DFT results

Bi$_6$Se$_4$S$_2$Te$_3$ [Cm, #8]
functional: HSE06+D3
enthalpy of mixing ΔH$_{mix}$ from the R$\bar{3}$m end members Bi$_2$Se$_2$Te and Bi$_2$S$_2$Te: 0.772 meV per atom

Bi6Se2S4Te3 [Cm]
functional: rev-vdW-DF2
enthalpy of mixing ΔH$_{mix}$ from the R$\bar{3}$m end members Bi$_2$Se$_2$Te and Bi$_2$S$_2$Te: 0.616 meV per atom
directionally averaged hole effective mass (harmonic mean): 0.511 m0